Simulation summary

Calculations on KNiO2 in P-1 (temperature: 300) with Boltzmann equation in PET-OMat, on a structure that the potential relaxed and DFT didn't yield a mean relative phonon linewidth at 300 K (BTE, machine-learning potential) of 2.42 %, a relative coherence contribution to the lattice thermal conductivity at 300 K (BTE, machine-learned potential) of 18.98 %, a four-phonon scattering fraction for heat-carrying phonons at 300 K (BTE, MLIP) of 8.1 % and a MLIP-BTE mean free path Λ_50 at 50% thermal conductivity accumulation at 300 K of 8.3 nm. With phonons at Γ and the response to a field (r2SCAN+rVV10), we obtain for AgAuAs2Te2 in Cc (temperature: 600, bands: hse06, carriers: holes, doping: 19) a static permittivity entered in the AMSET transport calculation of 25.0 and an effective energy of the polar optical phonons of 12 meV. With Boltzmann equation in r2SCAN+U, we obtain for CoMnCr4O8 in F-43m (temperature: 300) (remark: without scattering by spins) a κ_l,avg at T = 300 K from r²SCAN+U of 39.5 W/m·K, a κ_lat along the lowest-conductivity axis (T = 300 K, BTE, r²SCAN+U) of 39.50 W/m·K and a κ_lat anisotropy ratio (max/min) at 300 K from BTE calculations using r2SCAN with a Hubbard U correction of 1.00. Calculations on niobium(IV) oxide in Pbcn with r2SCAN+rVV10 yield an energy width ΔE of the transparent range above the lowest plasmon resonance of 1.49 eV, a width of the photon-energy range with indefinite permittivity of 0.06 eV, a CIELAB chroma C*_ab of 38, a lightness L* of 58, an a* (+ red, − green) of 2 and a color coordinate b* of 38. With a thermal average over PBEsol's bands (fitted to HSE06's), we obtain for α-ZrNI in Pmmn (carriers: electrons) a HSE06 conductivity effective mass of electrons of 0.447 mₑ. Calculations on rutile WO2 in P42/mnm with r2SCAN yield a mass per unit volume of 10.86 g/cm^3, a formation energy ΔE_cp relative to the most competing phases of 87 meV atom⁻¹, a cohesive energy per atom of 6.55 eV/atom and a density of states at the Fermi level of 0.26 per eV per atom. Experimentally, WO2 (monoclinic, P21/c) has a density of 10.82 g/cm³ (X-ray density) and a cohesive energy of 6.6854 eV per atom (0 K). With r2SCAN, of the electrons alone, at long wavelengths, we obtain for SmAcBe2O5 in Cc a birefringence Δn of 0.056 and a refractive index (RI) of 2.007. Calculations on RbCu2VTe4 in Ama2 (temperature: 300, bands: hse06, carriers: electrons, doping: 19) with AMSET without the carriers' screening of phonons (r2SCAN's bands fitted to HSE06's, with spin-orbit coupling) yield an electron mobility at 300 K (AMSET) of 5 cm2/V·s, an AMSET-calculated n-type mobility at 300 K along the axis with the second-highest mobility of 5 cm2/V·s, a ratio of POP to total scattering rate for electrons in the pristine crystal at T = 300 K of 98 %, a 1/τ_POP (electrons, pure crystal, 300 K) of 168.0 per ps, an electron mobility at n = 10¹⁹ cm⁻³ and 300 K (AMSET) of 4 cm2/V·s and an AMSET n-type conductivity at 300 K for n = 10¹⁹ cm⁻³ of 7 S/cm.